With LDA, we obtain for Ti4O5 [I4/m] an average DOS within approximately ±0.4 eV of the Fermi level of 0.492 states/eV per atom. With r2SCAN, we obtain for the (100) surface of YCo2Ga2 [P4/nmm] (6.0 Å film) an average DOS within approximately ±0.2 eV of the Fermi level of 0.820 states/eV per atom. Calculations on a (010)-oriented RhScGe surface [Pnma, no. 62] (t_film = 4.1 Å) with r2SCAN yield a γ_surf of 1.77 J/m^2. With PET-OMat-S (machine-learned potential), we obtain for SrCaAuZn3 [Cm] a mean atomic volume of 23.1 Å3/atom. Calculations on the (110) surface of RhPtNiAl3 [P4mm] (4.1 Å film) with r2SCAN yield a γ_surf of 1.73 J/m^2. With HSEsol, we obtain for a (100)-oriented Al4Ni3Ti surface [I4/mmm, no. 139] (t_film = 5.8 Å) a computed E_g of 0.00 eV. With HSEsol, we obtain for Mg2ScZn [P4mm] an average DOS within approximately ±0.2 eV of the Fermi level of 0.495 states/eV per atom and a mean Fermi speed of 5.778 10⁵ m/s. With HSE06, we obtain for PbFeCa2O6 [P21/c, no. 14] (remark: not the ground state) an a of 5.427 Å, a unit-cell parameter b of 5.794 Å and a c of 9.399 Å. Calculations on a neutral Ga self-interstitial in Al4GaIn2As7 [R3m, no. 160] (42-atom supercell, referenced to the pure elements) with HSE06 (remark: doubtful: it includes the strain energy of another functional's geometry) yield an E_form of 3.37 eV. With rev-vdW-DF2, we obtain for a free-standing 2D crystal of ordered GeSe0.5Te0.5 [Pmc21, no. 26] (layer count 2) (remark: doubtful: the cells may differ in a second way, such as a distortion that only some of them made, so their differences needn't come from the stated change) a cleavage energy of 0.46 J/m^2. With PBEsol, we obtain for an I-on-Te substitution (next to 3 In, 2 Pb and 1 Th) in PbIn2ThTe4 [P2/m, no. 10] (1/16 substitution) (remark: doubtful) a net μ_spin per cell of 0.164 μ_B and a largest local spin magnetic moment μ_spin of 0.018 μ_B. With LDA, we obtain for a (110)-oriented Ti8N3O2 surface [C2/m, no. 12] (t_film = 10.1 Å) an average DOS within approximately ±0.2 eV of the Fermi level of 0.799 states/eV per atom. Calculations on a (0001)-oriented Nb5Ta2 surface [R-3m, no. 166] (t_film = 13.3 Å) with PBEsol yield an average DOS within approximately ±0.2 eV of the Fermi level of 1.212 states/eV per atom. With r2SCAN, we obtain for Ge6SiC [R3m, no. 160] an average DOS within approximately ±0.2 eV of the Fermi level of 0.059 states/eV per atom. Calculations on an In-on-Mo substitution in Al3MoW2N6 [P3m1, no. 156] (1/4 substitution) with r2SCAN yield an a of 3.022 Å, a c of 17.08 Å, an average distance from the dopant site to its 4 nearest neighbors of 2.208 Å and a ΔV_atom/V_atom of 1.173 %. With SG4, we obtain for a neutral F vacancy (next to 2 Pt) in Pt2PdF9 [P321] (36-atom cell) (remark: doubtful: a missing or small moment may come from starting with too little spin, or none) an average DOS within approximately ±0.4 eV of the Fermi level of 0.442 states/eV per atom. Calculations on a (110)-oriented Al5Pt4Rh surface [P4/m, no. 83] (t_film = 9.5 Å) with r2SCAN yield a γ_surf of 1.75 J/m^2. Calculations on a free-standing 2D crystal of bismuth selenobromide [P63mc, no. 186] (1L) with MS2 (remark: doubtful) yield an electron affinity χ of 4.88 eV. Calculations on HfBaAs2O8 [C2/m, no. 12] with MACE-MPA-0 (machine-learned potential) yield a Debye temperature from elastic constants of 332.5 K. Calculations on a (11-20)-oriented Ga2LaGe2 surface [P-3m1, no. 164] (t_film = 4.4 Å) with r2SCAN yield an average distance from each atom to its closest neighbor of 2.618 Å, a slab thickness d between the centres of the outermost atoms of 2.510 Å and a shortest interatomic distance of 2.501 Å. With PBEsol, we obtain for a thin film exposing the (110) face of AlCo2Ir (roughly 7 Å in thickness, outermost Al sites occupied by Ga) an average DOS within approximately ±0.2 eV of the Fermi level of 1.316 states/eV per atom, a spin polarization near the Fermi level of -13.97 % and a largest local spin magnetic moment μ_spin of 0.694 μ_B. With MS1, we obtain for a neutral vacancy on the Y sublattice in ZnPt2Y [P4/mmm, no. 123] (32-atom simulation cell) an average DOS within approximately ±0.4 eV of the Fermi level of 0.304 states/eV per atom. Calculations on W2InScO8 [P-3m1, no. 164] with vdW-DF-cx yield an electron band mass of 1.21 m_e. With r2SCAN, we obtain for a neutral Mg-on-In antisite in InMg5 [Cmmm, no. 65] (36-atom simulation cell) an average DOS within approximately ±0.4 eV of the Fermi level of 0.415 states/eV per atom.